First-principles data

When Sc2HfAs2 (P4/mbm, no. 127) is calculated with r2SCAN, the avg. Bader vol. (Sc) is 11.6 Å^3, the avg. Bader vol. (Hf) is 21.2 Å^3 and the avg. Bader vol. (As) is 26.1 Å^3.
When Ti4CuSnN2 (P-6m2, no. 187) is calculated with r2SCAN, the avg. Bader vol. (Ti) is 9.9 Å^3, the avg. Bader vol. (Cu) is 19.6 Å^3, the avg. Bader vol. (Sn) is 24.0 Å^3 and the avg. Bader vol. (N) is 11.6 Å^3.
We ran r2SCAN on Pt6AgB3 (Cm, no. 8) and found that its avg. Bader vol. (Pt) is 17.5 Å^3, its avg. Bader vol. (Ag) is 15.3 Å^3 and its avg. Bader vol. (B) is 6.0 Å^3.
When CsAg2CeCl6 (R-3, no. 148) is calculated with r²SCAN+U, the avg. Bader vol. (Cs) is 38.6 Å^3, the avg. Bader vol. (Ag) is 19.7 Å^3, the avg. Bader vol. (Ce) is 19.9 Å^3 and the avg. Bader vol. (Cl) is 32.0 Å^3.
When SrMgSn (Pnma, no. 62) is calculated with r2SCAN, the avg. Bader vol. (Sr) is 21.8 Å^3, the avg. Bader vol. (Mg) is 9.4 Å^3 and the avg. Bader vol. (Sn) is 57.7 Å^3.
When Li3Sb11S18 (P1, no. 1) is calculated with r²SCAN+rVV10, the avg. Bader vol. (Li) is 3.9 Å^3, the avg. Bader vol. (Sb) is 22.3 Å^3 and the avg. Bader vol. (S) is 28.2 Å^3.
When Y2Pt3Zn5 (Cmc21, no. 36) is calculated with r2SCAN, the avg. Bader vol. (Y) is 14.8 Å^3, the avg. Bader vol. (Pt) is 25.0 Å^3 and the avg. Bader vol. (Zn) is 14.7 Å^3.
We ran r²SCAN+rVV10 on C12H26Cl2N2O2 (P-1, no. 2) and found that its avg. Bader vol. (C) is 7.7 Å^3, its avg. Bader vol. (H) is 5.6 Å^3, its avg. Bader vol. (O) is 15.7 Å^3, its avg. Bader vol. (N) is 9.9 Å^3 and its avg. Bader vol. (Cl) is 33.1 Å^3.
When CsP2AtO8 (C2/m, no. 12) is calculated with r2SCAN, the avg. Bader vol. (Cs) is 37.3 Å^3, the avg. Bader vol. (P) is 3.0 Å^3, the avg. Bader vol. (At) is 13.9 Å^3 and the avg. Bader vol. (O) is 17.0 Å^3.
When SrGeBi (Cmcm, no. 63) is calculated with r²SCAN+rVV10, the avg. Bader vol. (Sr) is 20.7 Å^3, the avg. Bader vol. (Ge) is 30.5 Å^3 and the avg. Bader vol. (Bi) is 37.9 Å^3.
We ran r2SCAN on PuAu2Zn3 (P6/mmm, no. 191) and found that its avg. Bader vol. (Pu) is 22.5 Å^3, its avg. Bader vol. (Au) is 21.6 Å^3 and its avg. Bader vol. (Zn) is 15.2 Å^3.
When SO2 (Aea2, no. 41) is calculated with r²SCAN+rVV10, the avg. Bader vol. (S) is 13.9 Å^3 and the avg. Bader vol. (O) is 18.1 Å^3.
We ran r2SCAN on Zr2Ru4Ga3 (C2/m) and found that its avg. Bader vol. (Zr) is 12.5 Å^3, its avg. Bader vol. (Ru) is 18.4 Å^3 and its avg. Bader vol. (Ga) is 13.5 Å^3.
When Y3IrIn3Si2 (P-62m) is calculated with r2SCAN, the avg. Bader vol. (Y) is 16.3 Å^3, the avg. Bader vol. (Ir) is 26.2 Å^3, the avg. Bader vol. (In) is 21.3 Å^3 and the avg. Bader vol. (Si) is 27.7 Å^3.
We ran r²SCAN+rVV10 on ordered Sr0.5Ca0.5PbCl4 (P2/m, no. 10) and found that its avg. Bader vol. (Sr) is 19.1 Å^3, its avg. Bader vol. (Ca) is 13.3 Å^3, its avg. Bader vol. (Pb) is 24.2 Å^3 and its avg. Bader vol. (Cl) is 34.9 Å^3.
We ran r2SCAN on La2Rh3Ir2B4 (Fmmm, no. 69) and found that its avg. Bader vol. (La) is 19.5 Å^3, its avg. Bader vol. (Rh) is 16.5 Å^3, its avg. Bader vol. (Ir) is 18.1 Å^3 and its avg. Bader vol. (B) is 8.4 Å^3.
We ran r2SCAN on TaWSi4 (C2/m, no. 12) and found that its avg. Bader vol. (Ta) is 13.5 Å^3, its avg. Bader vol. (W) is 15.5 Å^3 and its avg. Bader vol. (Si) is 13.7 Å^3.
We ran r2SCAN on Sr2PtAg3Sn4 (P-4m2, no. 115) and found that its avg. Bader vol. (Sr) is 20.6 Å^3, its avg. Bader vol. (Pt) is 27.9 Å^3, its avg. Bader vol. (Ag) is 24.4 Å^3 and its avg. Bader vol. (Sn) is 26.9 Å^3.
We ran r2SCAN on La2PdPt3Sn2 (P3m1) and found that its avg. Bader vol. (La) is 20.8 Å^3, its avg. Bader vol. (Pd) is 20.7 Å^3, its avg. Bader vol. (Pt) is 24.2 Å^3 and its avg. Bader vol. (Sn) is 21.2 Å^3.
We ran r²SCAN+U on Ba3Fe2InO9 (P-3m1, no. 164) and found that its avg. Bader vol. (Ba) is 20.7 Å^3, its avg. Bader vol. (Fe) is 6.9 Å^3, its avg. Bader vol. (In) is 10.8 Å^3 and its avg. Bader vol. (O) is 12.2 Å^3.
When Ba2MnNbO6 (Pnma, no. 62) is calculated with r²SCAN+U, the avg. Bader vol. (Ba) is 21.1 Å^3, the avg. Bader vol. (Mn) is 8.1 Å^3, the avg. Bader vol. (Nb) is 8.9 Å^3 and the avg. Bader vol. (O) is 12.6 Å^3.
We ran r²SCAN+rVV10 on Y3BiSe6 (P21/m) and found that its avg. Bader vol. (Y) is 15.3 Å^3, its avg. Bader vol. (Bi) is 23.4 Å^3 and its avg. Bader vol. (Se) is 33.3 Å^3.
When Ba3InSi (C2/m) is calculated with r2SCAN, the avg. Bader vol. (Ba) is 37.3 Å^3, the avg. Bader vol. (In) is 56.3 Å^3 and the avg. Bader vol. (Si) is 34.6 Å^3.
When CaBiCr2O6 (Pmn21, no. 31) is calculated with r²SCAN+U, the avg. Bader vol. (Ca) is 11.1 Å^3, the avg. Bader vol. (Bi) is 15.3 Å^3, the avg. Bader vol. (Cr) is 7.3 Å^3 and the avg. Bader vol. (O) is 11.7 Å^3.